Calculated properties

clean W(110), reaction Ru(chd)(CO)3 → Ru(chd)(CO)2* + CO* (Ru(chd)(CO)3 = tricarbonyl(1,3-cyclohexadiene)ruthenium), simulation cell cross-section 1.13 nm²
functional: optB88-vdW//r2SCAN+rVV10
remark: r2SCAN+rVV10 missed its lab check on barriers
surface reaction barrier starting from the adsorbed state: 0.38 eV
energy of the transition state with respect to the separated reactants: -4.32 eV

amorphous Si3N4 with 4.3 NH2 and 4.3 NH per nm², reaction N-H* + Hf(MeCp)2Me2 → N-Hf(MeCp)Me2* + MeCpH (Hf(MeCp)2Me2 = dimethylbis(methylcyclopentadienyl)hafnium), 2.33 nm² cell
functional: ωB97M-V//r2SCAN+rVV10
remark: r2SCAN+rVV10 missed its lab check on barriers; its edge-sharing tetrahedra may be unusually reactive; one patch of a glass that a learned potential made; the slab has a lower form
surface reaction barrier starting from the adsorbed state: 1.98 eV
energy of the transition state with respect to the separated reactants: 1.01 eV

clean Ru(0001), reaction AcOH → OAc* + H* (by O-H scission; AcOH = acetic acid), simulation cell cross-section 1.01 nm²
functional: r2SCAN+rVV10
remark: this method missed its lab check on barriers
surface reaction barrier starting from the adsorbed state: 0.39 eV
energy of the transition state with respect to the separated reactants: -0.72 eV

Si(001)-(2×1):Cl, reaction GeH4(g) + Cl* → GeH3* + HCl(g) (exchange with a surface group; the two bonds swap partners) at a surface Ge atom next to Ge, periodic surface cell, 2.36 nm²
functional: HSE06-D3(BJ)//r2SCAN+rVV10
remark: not checked against measurements
barrier height referenced to the adsorbed state: 1.47 eV
ETS − E(separated reactants): 1.29 eV
Ea,rev (from adsorbed products): 1.21 eV

a-Al2O3 with a surface fluorine concentration of 7.2 at./nm², etch step *AlF + HCl(g) → *AlF-Cl + H (on 1 O) (HCl splitting its H-Cl bond), at a site with one Al that starts bonded to F at 1.78, O at 1.80, O at 1.88, O at 1.88 and O at 1.88 Å, 1.11 nm² cell
functional: HSE06-D3(BJ)//r2SCAN+rVV10
remark: not checked against measurements; a lower path may exist; a surface atom is also pulled from its site; one patch of a glass that a learned potential made; one site of one small amorphous model; the surface is metastable, as it has a lower form
E_act (adsorbed reactants → TS): 0.44 eV
energy of the transition state with respect to the infinitely separated reactants: -0.23 eV
reverse activation energy: 0.91 eV

bare TiN(100), reaction MoF6 → MoF6* (between the inhibitors) at a full inhibitor layer of butylphosphonic acid (bound by BuPO3H2 → PC4H10O3* + ½ H2; 5.6 per nm²), less one molecule per cell,, 1.78 nm² cell
functional: r2SCAN+rVV10
remark: not checked against measurements; the adsorbed precursor is ionized, so this holds only at about one per cell; the top may be a constrained point on the way into the layer
surface reaction barrier starting from the adsorbed state: 0.14 eV

otherwise H-covered Si(110), reaction B2H6(g) → BH3* + BH3(g) (dissociative adsorption) at two bonded surface atoms (bare Si and bare Si), 1.25 nm² cell
functional: HSE06-D3(BJ)//r2SCAN+rVV10 with a CCSD(T) cluster correction
remark: r2SCAN+rVV10 missed its lab check on barriers; the products lie above the transition state; the saddle covers only part of the step
barrier height referenced to the adsorbed state: 0.42 eV
ETS − E(separated reactants): 0.14 eV
overall barrier height, largest energy difference between any state and a later, higher one, counting desorption: 0.45 eV

otherwise hydrogen-covered germanium (001)-(2×1) surface, reaction SiH3* → SiH* + H2(g) (elimination from an adsorbed fragment; the group's H leaves with one of its own H atoms) at the two atoms of one dimer (Ge-SiH3 and Ge-H), periodic surface cell, 2.56 nm²
functional: HSE06-D3(BJ)//r2SCAN+rVV10
remark: not checked against measurements
activation energy: 2.18 eV
Ea,rev (from adsorbed products): 0.23 eV

amorphous SiO2 with 4.1 Si-CH3 per nm², etch step (*O)2Si(CH3)2 + HF(g) + H2O(g) → (*O)SiF(CH3)2 + *OH + H2O(g) (HF breaking the Si-O back bond, with H2O as the proton's relay), at the Si that starts bonded to O at 1.64, O at 1.65, C at 1.84 and C at 1.85 Å, whose 1.65 Å bond breaks, 1.45 nm² cell
functional: HSE06-D3(BJ)//r2SCAN+rVV10 with a CCSD(T) cluster correction
remark: r2SCAN+rVV10 missed its lab check on barriers; a lower adsorbed state, with the proton already passed, may exist; may include the release of crowding strain; one patch of a glass that a learned potential made; one site of one small amorphous model
E_act (adsorbed reactants → TS): 1.54 eV

α-MoO3 (010), clean surface, ligand transfer O* + SOCl2 → O-SOCl* + Cl*, which hands Cl to a top Mo atom (originally bonded to 6 O), 1.29 nm^2 surface supercell
functional: RPBE//r2SCAN+rVV10
remark: not checked against measurements; a lower path may exist; the slab may be too thin
E(TS) − E(adsorbed state): 2.52 eV
ETS − E_separated reactants: 2.76 eV
reverse activation energy: 0.27 eV
overall barrier (largest rise from any state to a later one): 2.76 eV

amorphous HfO2 film surface with an areal OH density of 6.7/nm², reaction O-H* + Hf(OtBu)4 → O-Hf(OtBu)3* + tBuOH (Hf(OtBu)4 = tetrakis(tert-butoxo)hafnium) at a full inhibitor layer of butylphosphonic acid (bound by BuPO3H2 + OH* → PC4H10O3* + H2O; 3.3 per nm²), less one molecule per cell,, simulation cell cross-section 1.19 nm²
functional: rev-vdW-DF2//r2SCAN+rVV10
remark: not checked against measurements; a surface atom is drawn up, over an unknown barrier; an unconfirmed saddle; crowded by its periodic images; one patch of a glass that a learned potential made
surface reaction barrier starting from the adsorbed state: 0.94 eV

AlN(0001) with 0.75 ML NH2 + 0.25 ML NH3 on the surface Al atoms, reaction N-H* + Hf(OiPr)4 → N-Hf(OiPr)3* + iPrOH (Hf(OiPr)4 = tetraisopropoxohafnium), simulation cell cross-section 1.00 nm²
functional: rev-vdW-DF2//r2SCAN+rVV10
remark: r2SCAN+rVV10 missed its lab check on barriers; a lower path may exist; crowded by its periodic images; the polar slab has an unscreened field
surface reaction barrier starting from the adsorbed state: 1.00 eV
energy of the transition state with respect to the separated reactants: -0.13 eV

bare Co(0001), reaction SiMe3(NMe2) → C5H14NSi* + H* (by C-H scission; SiMe3(NMe2) = (dimethylamino)trimethylsilane), 0.84 nm² cell
functional: rev-vdW-DF2//r2SCAN+rVV10
remark: r2SCAN+rVV10 missed its lab check on barriers
surface reaction barrier starting from the adsorbed state: 0.56 eV
energy of the transition state with respect to the separated reactants: -0.29 eV

clean Si0.75Ge0.25(001)-(2×1) surface, reaction PH3(g) → PH2* + H* (dissociative adsorption) at the two atoms of one dimer (bare Si and bare Si), periodic surface cell, 2.41 nm²
functional: r2SCAN+rVV10
remark: this method missed its lab check on barriers; one random arrangement of the alloy
barrier height referenced to the adsorbed state: 0.87 eV
ETS − E(separated reactants): -0.54 eV
reverse activation energy: 1.80 eV

Cl-covered Ge(001)-2×1, reaction GeH4(g) + Cl* → H* + GeH3Cl(g) (exchange with a surface group; the two bonds swap partners) at a surface Sn atom next to Ge, 2.56 nm² cell
functional: RPBE//r2SCAN+rVV10
remark: not checked against measurements
barrier height referenced to the adsorbed state: 1.50 eV
ETS − E(separated reactants): 1.84 eV
Ea,rev (from adsorbed products): 0.99 eV
overall barrier height, largest energy difference between any state and a later, higher one, counting desorption: 1.84 eV

otherwise hydrogen-covered silicon (001)-(2×1) surface, reaction Si2H6(g) → SiH3* + SiH3* (dissociative adsorption; SiH3 goes to the Si atom and SiH3 to the C atom) at the two atoms of one dimer (bare Si and bare C), periodic surface cell, 2.36 nm²
functional: ωB97M-V//r2SCAN+rVV10 with a CCSD(T) cluster correction
remark: r2SCAN+rVV10 missed its lab check on barriers
barrier height referenced to the adsorbed state: 0.68 eV
ETS − E(separated reactants): 0.12 eV
reverse activation energy: 2.87 eV
overall energy barrier (largest rise from any state to a later one): 0.68 eV

OH-covered a-Ta2O5 with 4.7 OH nm⁻², reaction O-H* + Zr(NMe2)4 → O-Zr(NMe2)3* + HNMe2 (first ligand exchange), periodic surface cell, 1.27 nm²
functional: HSE06-D3(BJ)//r2SCAN+rVV10
remark: r2SCAN+rVV10 missed its lab check on barriers; a barrierless path may exist; a lower path may exist; one patch of a glass that a learned potential made
barrier height referenced to the adsorbed state: 0.08 eV
ETS − E(separated reactants): -1.63 eV
Ea,rev (from adsorbed products): 0.56 eV

monolayer WS2, etch step Cl2(g) → Cl (held as an anion, near the surface but with no covalent bond to it) + Cl (on 1 S) (Cl2 breaking its Cl-Cl bond), 1.39 nm^2 surface supercell
functional: HSE06-D3(BJ)//r2SCAN+rVV10
remark: not checked against measurements
E(TS) − E(adsorbed state): 1.65 eV
ETS − E_separated reactants: 1.33 eV
reverse activation energy: 0.15 eV
overall barrier (largest rise from any state to a later one): 1.65 eV

Cu2O(100) with 5.6 bridging OH per nm² (a model of copper's native oxide), reaction O-H* + TiCl4 → O-TiCl3* + HCl, 1.43 nm² cell
functional: HSE06-D3(BJ)//r2SCAN+rVV10
remark: r2SCAN+rVV10 missed its lab check on barriers; includes a rearrangement of the surface
surface reaction barrier starting from the adsorbed state: 0.52 eV

hexagonal wurtzite ZnO(0001) surface hydroxylated with 5.6 bridge-bonded OH per nm², reaction O-H* + SiMe3(NMe2) → O-SiMe3* + HNMe2 (first ligand exchange), periodic surface cell, 1.08 nm²
functional: r2SCAN+rVV10
remark: this method missed its lab check on barriers; a higher saddle may lie on the way; a more strongly bound state lies off this path; the polar slab has an unscreened field
barrier height referenced to the adsorbed state: 0.86 eV
overall barrier height, largest energy difference between any state and a later, higher one, counting desorption: 0.86 eV

Si4O5N2 (amorphous), reaction Si-N + NH3 → Si-NH2 + H-N of one molecule with one Si-N bond, a single typical 1.71 Å bond between the attacked Si (bound to 4 N) and the leaving N (bound to 3 Si, angles to the bond 113° and 129°)
functional: PBE0-D3(BJ) on r2SCAN+rVV10 geometries
remark: barely checked against measurements; a learned potential made the glass; other bonds change too; probably about 0.2 eV too low, to judge by coupled cluster on molecules; includes the molecule's move from another atom, where it may react more easily; the attacked bond doesn't fully break
reaction barrier measured from the molecule's most stable state beside the bond: 1.28 eV

bare Rh(111), reaction AlMe3 → AlMe2* + Me* (dissociative adsorption), 0.99 nm² cell
functional: r2SCAN+rVV10
remark: this method missed its lab check on barriers; r2SCAN+rVV10's magnetism here may be an artefact
barrier height referenced to the adsorbed state: 0.01 eV
ETS − E(separated reactants): -2.59 eV
reverse activation energy: 0.04 eV

clean Si(001)-2×1, with its top layer of Ge, reaction Te (adatom) + Ge (top layer) → Te (top layer) + Ge (adatom) (an adatom's exchange into the top layer), 2.36 nm² cell
functional: r2SCAN+rVV10
remark: not checked against measurements
activation energy: 1.12 eV
reverse activation energy: 1.39 eV
overall energy barrier (largest rise from any state to a later one): 1.12 eV

bare Mo(110), reaction AlHMe2 → AlMe2* + H* (dissociative adsorption), 1.12 nm² cell
functional: rev-vdW-DF2//r2SCAN+rVV10
remark: r2SCAN+rVV10 missed its lab check on barriers; a barrierless path may exist
barrier height referenced to the adsorbed state: 0.08 eV
ETS − E(separated reactants): -2.48 eV
reverse activation energy: 0.12 eV